Computed values

single Pd-for-Ni substitution 0.3 Å under the mixed Ni–Si termination of NiSi(111), axes b < a < c
functional: RPBE on rescaled rev-vdW-DF2 geometries
remark: the same calculation in rev-vdW-DF2 missed its lab check on pure metals
E_f(Pd_Ni) vs. solid Pd and FM bulk Ni: -0.28 eV
seg. energy (ref. like site at depth 4.0 Å, negative favors this site): -0.48 eV

Al in place of one Si atom in the top plane of the Si/Ti-terminated C54-TiSi2(131) surface, axes a < b < c
functional: rev-vdW-DF2
remark: this method missed its lab check on pure metals
substitutional energy of Al at the Si site (μ_Al and μ_Si from the pure solids): 0.28 eV
seg. energy (ref. like site at depth 4.6 Å, negative favors this site): -0.12 eV

substitutional Nb at the Co site 3.8 Å below the Si-terminated CoSi₂(111) surface, Nb relaxes off the site
functional: rev-vdW-DF2
remark: this method missed its lab check on pure metals; the thin clean slab is slightly more stable with its upper planes slid
E_f(Nb_Co) vs. solid Nb and FM bulk Co: 2.09 eV

substitutional Ge at a site 5.2 Å below the Mo(111) surface
functional: RPBE on rescaled rev-vdW-DF2 geometries
remark: the same calculation in rev-vdW-DF2 missed its lab check on pure metals
substitutional energy of Ge at the Mo site (μ_Ge and μ_Mo from the pure solids): 0.47 eV

single substitutional Sb impurity in the surface plane of Pd(100)
functional: rev-vdW-DF2
remark: this method missed its lab check on pure metals
substitutional impurity formation energy (μ_Sb set by gaseous SbH₃ minus 3/2 H₂, μ_Pd by bulk solid Pd): -4.08 eV
seg. energy (ref. like site at depth 3.9 Å, negative favors this site): -0.61 eV

Ti in place of one Ir atom in the top plane of the Ir(111) surface
functional: rev-vdW-DF2
remark: this method missed its lab check on pure metals
substitutional energy of Ti at the Ir site (μ_Ti and μ_Ir from the pure solids): -2.46 eV
seg. energy (ref. like site at depth 4.4 Å, negative favors this site): 0.24 eV

substitutional W at the Ni site 3.8 Å below the Si-terminated NiSi₂(111) surface
functional: RPBE on rescaled rev-vdW-DF2 geometries
remark: the same calculation in rev-vdW-DF2 missed its lab check on pure metals
E_f(W_Ni) vs. solid W and FM bulk Ni: 2.25 eV

substitutional In at a site 1.2 Å below the Cu(110) surface
functional: r²SCAN+rVV10 on rescaled rev-vdW-DF2 geometries
remark: the same calculation in rev-vdW-DF2 missed its lab check on pure metals
substitutional impurity formation energy (μ_In set by gaseous InH₃ minus 3/2 H₂, μ_Cu by bulk solid Cu): -2.21 eV
seg. energy (ref. like site at depth 3.7 Å, negative favors this site): -0.53 eV